First-principles data

## orthorhombic RaCuScSe3 in Cmcm
r2SCAN+rVV10 results
mean atomic volume: 24.6 Å^3/atom

## Bi2NiCoO6 in P21/c
HSE06 results
calculated E_g (one spin channel): 2.80 eV

## cubic Ra2YbSnO6 in Fm-3m
HSE06 results
calculated band gap E_g: 0.00 eV

## orthorhombic Ta6WRu5 in Immm
r²SCAN results
L*: 79
colour parameter a*: 0.00
b* (CIELAB color): -3
CIELAB chroma C*: 3

## hexagonal Rb3K3Te4S2 in P-62m
r2SCAN+rVV10 results
calculated E_g^dir: 1.22 eV
calculated electronic band gap E_g with SOC included: 0.44 eV

## Mg5Pd2Pt in Pbam
r²SCAN results
imaginary part of the dielectric constant due to interband transitions at 3 eV: 6.8
imaginary part of the dielectric constant due to interband transitions at 5 eV: 3.9

## C8H11FN6O7 in Cc
r2SCAN+rVV10 results
E_above_hull: 228 meV atom⁻¹
cohesive energy per atom: 4.69 eV atom⁻¹
crystal density: 1.83 g cm⁻³

## Y6PdSb2 in P-62m
r2SCAN+rVV10 results
Y 4d partial density of states at the Fermi level per eV per Y atom: 0.76
Pd 4d partial density of states at the Fermi level per eV per Pd atom: 0.12
Sb 5s partial density of states at the Fermi level per eV per Sb atom: 0.014
Sb 5p partial density of states at the Fermi level per eV per Sb atom: 0.096

## monoclinic C4H4MnN8O2 in P21/c
r2SCAN with spin–orbit coupling results
magnetic anisotropy constant K: 0.020 MJ/m³
E_MCA: 0.025 meV per magnetic atom

## tetragonal Ti5MnGa2 in I4/mmm
r²SCAN results
average Ti Bader charge: 0.82 e
average Mn Bader charge: -1.64 e
average Ga Bader charge: -1.23 e

## SrCaRh2Si2 in P4mm
r²SCAN results
bare intraband plasma frequency ħω_p: 3.69 eV
minimum unscreened plasma energy over polarizations: 3.39 eV
lowest plasmon energy ħω_pl: 8.47 eV
LSPR quality factor −ε′/ε″ (λ = 633 nm): 0.13
solar absorptivity of the opaque material: 50 %
VLT (10 nm film): 40 %

## monoclinic ordered TlBr0.75Cl0.25 in P2/c
r2SCAN+rVV10 results
mean atomic volume: 35.0 Å^3/atom

## triclinic V2OF5 in P1
r2SCAN+U results
occupation n_3d per V atom: 2.9
barycentre of the filled part of the V 3d band referenced to the valence band edge E_v: -3.13 eV
occupation n_2p per O atom: 4.6
barycentre of the filled part of the O 2p band referenced to the valence band edge E_v: -3.79 eV
occupation n_2p per F atom: 5.6
barycentre of the filled part of the F 2p band referenced to the valence band edge E_v: -4.98 eV

## CeOsSi3 in I4mm
r²SCAN results
electronic density of states at the Fermi level N(E_F): 0.62 per eV per atom

## hexagonal Ni2Cu3In in P6/mmm
r²SCAN results
imaginary part of the dielectric constant due to interband transitions at 0.5 eV: 65
imaginary part of the dielectric constant due to interband transitions at 0.75 eV: 37
imaginary part of the dielectric constant due to interband transitions at 1 eV: 38
imaginary part of the dielectric constant due to interband transitions at 1.25 eV: 23
imaginary part of the dielectric constant due to interband transitions at 1.5 eV: 14
imaginary part of the dielectric constant due to interband transitions at 2 eV: 14

## monoclinic Sr2InGa2 in C2/m
r²SCAN results
imaginary part of the dielectric constant due to interband transitions at 0.5 eV: 24
imaginary part of the dielectric constant due to interband transitions at 0.75 eV: 19
imaginary part of the dielectric constant due to interband transitions at 1 eV: 18
imaginary part of the dielectric constant due to interband transitions at 1.25 eV: 23
imaginary part of the dielectric constant due to interband transitions at 1.5 eV: 24
imaginary part of the dielectric constant due to interband transitions at 2 eV: 23

## triclinic ZnFeP2O7 in P-1
r2SCAN+U results
electron effective mass m*: 0.81 mₑ

## monoclinic IrTeI in P21/m
r2SCAN+rVV10 results
effective mass of holes at 4° to the ab-plane normal: 0.51 mₑ
b-axis hole effective mass: 0.92 mₑ
hole effective mass at 4° from the a axis: 1.7 mₑ

## monoclinic SrIn2I4 in C2/m
r2SCAN+rVV10 results
hole effective mass at 22° from [101]: 0.97 mₑ
b-axis hole effective mass: 1.4 mₑ
hole effective mass at 4° from [10−1]: 1.5 mₑ

## monoclinic Ag2Zn4Al3 in C2/m
r²SCAN results
ħω_p: 6.61 eV
root mean square (RMS) electron velocity on the Fermi surface: 9.71 ×10⁵ m/s
product of electrical resistivity ρ and carrier mean free path λ: 11.7 ×10⁻¹⁶ Ω m²
plasma frequency along the direction where it is lowest: 6.09 eV
maximum plasma energy ħω_p: 7.30 eV
figure of merit ρλ along the optimal transport axis: 10.0 ×10⁻¹⁶ Ω m²

## orthorhombic SnSbO2Br in Cmcm
HSE06 results
calculated band gap E_g: 2.24 eV

## monoclinic Tl4AlF7 in C2/m
r2SCAN+rVV10 results
hole effective mass at 7° from [10−1]: 2.0 mₑ
b-axis hole effective mass: 2.2 mₑ
hole effective mass at 3° from [101]: 7.8 mₑ

## monoclinic Na4B2O5 in C2/c
r²SCAN results
average Na Bader charge: 0.87 e
average B Bader charge: 2.39 e
average O Bader charge: -1.65 e

## monoclinic C3H2CuN7 in P21/c
r2SCAN+rVV10 shifted to the HSE06 gap results
direct absorption edge (α = 1 μm⁻¹): 3.69 eV
calculated offset of the absorption onset above the band gap: 0.05 eV
direct absorption edge (α = 10 μm⁻¹): 3.84 eV
α at 589 nm (direct transitions only): 0.00 per μm
theoretical maximum power conversion efficiency of a 0.5 μm thick solar cell from direct absorption: 0.6 %